Computed values

We ran DFT (r2SCAN) on N on O's site in bixbyite In2O3 in Ia-3 (charge +3, 2 unpaired electrons, N relaxed off the site) and found that its interatomic distance between N and the closest of the oxygen atoms neighboring it or its unrelaxed position is 1.28 Å, its interatomic distance between N and the closest of the indium atoms neighboring it or its unrelaxed position is 2.32 Å, its 2nd shortest N–In distance, counting neighbors of N and of its unrelaxed position is 2.56 Å, its N–In distance for the 3rd nearest In atom among the neighbors of N and of its initial site is 2.60 Å and its 4th shortest N···In contact distance among In atoms adjacent to N or to its initial position is 3.26 Å.
When the reaction SiBr3CH3* → SiBr3* + CH3* on Si-terminated hexagonal MoSi2(10-11) is calculated with optB88-vdW//rev-vdW-DF2 (remark: the same calculation in rev-vdW-DF2 missed its lab check), the forward barrier Ea,fwd, referenced to the adsorbed reactant is 1.82 eV and the saddle-point energy with respect to the gaseous reactant is 1.15 eV.
When a surface Ga atom (bonded to 4 O, and to N of the adsorbate; 2.0 Å below the adsorbate-free surface's top heavy atom) beside intact adsorbed Zr(NMe2)4 on bare a-InGaZnO4 surface (0.86 nm⁻² coverage) is calculated with r²SCAN ΔSCF on r²SCAN+rVV10 geometries (remark: its lab check passed, but had no case like this; one small patch, and a learned potential made the glass; partly dissociated, with a bond stretched by over 18%), the Ga 2p3/2 relative binding energy (substrate line set to zero) is 0.01 eV, the Ga 2p3/2 BE shift from the substrate line (initial-state part only) is -0.06 eV and the Ga 2p3/2 XPS shift due to final-state effects, measured from the substrate's own peak is 0.07 eV.
When a Ga atom (bonded to 5 O; 3.06 Å from the defect) at interstitial H (charge +1; as a hydroxyl; nearest metals Ga at 2.3 Å, Ga at 2.4 Å, Ga at 2.5 Å, Ga at 2.7 Å and Ga at 3.1 Å) in glassy Ga2O3 is calculated with LAK on r²SCAN geometries (remark: such values missed their lab check; a learned potential made the glass), the ⁷¹Ga C_Q is -18.7 MHz.